compound & space group & system & functional & remark & result \\
\hline
Y6AlC2Pb & P4/mmm & biaxially strained by -3% in the (001) plane & DFT-PBE & doubtful: it includes the strain energy of another functional's geometry & ΔE vs. the undeformed cell 68.14 meV/atom \\
Hf3ZrO8 & Amm2 & -1% uniaxial strain along [001] & DFT (r2SCAN) & - & ΔE vs. the undeformed cell 1.251 meV/atom; uniaxial tensile stress (negative in compression) -3.219 GPa \\
alpha-magnesium & - & (11-20) biaxial strain, ε∥ = -2.4%, ε⊥ = 0 & DFT-PBEsol & - & ΔE vs. the undeformed cell 8.126 meV/atom; average in-plane stress (tensile positive) -2.514 GPa \\
WGeO4 & Pnna & biaxially strained by +1% in the (010) plane & PET-OMAD-S (machine-learned potential) & - & ΔE vs. the undeformed cell 1.526 meV/atom; average in-plane stress (tensile positive) 1.791 GPa \\
MoSSe & P-6m2 & +3% biaxial strain in the (0001) plane, other dimensions held & DFT (LDA) & - & ΔE vs. the undeformed cell 24.88 meV/atom; average in-plane stress (tensile positive) 7.249 GPa \\
TiAl2 & Cmmm & +0.75% uniaxial deformation along [001] & MEAM (force field) & - & ΔE vs. the undeformed cell 0.344 meV/atom; uniaxial tensile stress (negative in compression) 0.898 GPa \\
Na2Mn2AsSb & P4mm & [110] axis strained by +2.4%, remaining dimensions unchanged & PET-OMat-S (machine-learned potential) & doubtful: it relaxed to a cell whose proportions differ from the given one's by over 8% & ΔE vs. the undeformed cell 2.052 meV/atom; uniaxial tensile stress (negative in compression) 1.259 GPa \\
Nb2O5 & Cmmm & -0.8% uniaxial strain along [100] & PW91 & doubtful: it includes the strain energy of another functional's geometry & ΔE vs. the undeformed cell 2.718 meV/atom \\
lanthanum yttrium oxide (LaYO3) & P3m1 & +1.5% uniaxial deformation along [0001] & DFT-PBEsol & - & ΔE vs. the undeformed cell 1.000 meV/atom; uniaxial tensile stress (negative in compression) 1.626 GPa \\
w-BN & P63mc & +2% biaxial strain in the (10-10) plane, other dimensions held & DFT-PBE & - & ΔE vs. the undeformed cell 14.51 meV/atom; average in-plane stress (tensile positive) 18.63 GPa \\
stannite-type silver zinc tin sulfide & - & [110], [001] shear strain component = +1.8% & SevenNet-l3i5+D3(BJ) (machine-learned potential) & - & ΔE vs. the undeformed cell 0.452 meV/atom; tangential stress 0.362 GPa \\
ordered In0.5Ga0.5N & P3m1 & biaxially strained by +2% in the (10-10) plane & DFT-PBEsol & - & ΔE vs. the undeformed cell 9.303 meV/atom; average in-plane stress (tensile positive) 5.610 GPa \\
copper gallium diselenide (CuGaSe2) & P63/mmc & biaxially strained by -3% in the (0001) plane & DFT-PBEsol & - & ΔE vs. the undeformed cell 13.47 meV/atom; average in-plane stress (tensile positive) -3.320 GPa \\
Cu2ScAlO4 & C2/m & +1% uniaxial strain along [010] & PET-OMat-S+D3(BJ) (machine-learned potential) & - & ΔE vs. the undeformed cell 0.688 meV/atom; uniaxial tensile stress (negative in compression) 1.923 GPa \\
Ba3TaTi2O9 & P4/mmm & -3% uniaxial strain along [110] & MACE-MPA-0 (machine-learned potential) & - & ΔE vs. the undeformed cell 9.674 meV/atom; uniaxial tensile stress (negative in compression) -7.676 GPa \\
ordered Sn0.125Si0.375Ge0.5 & P-43m & biaxially strained by +2% in the (001) plane & DFT (r2SCAN) & - & ΔE vs. the undeformed cell 7.724 meV/atom; average in-plane stress (tensile positive) 2.661 GPa \\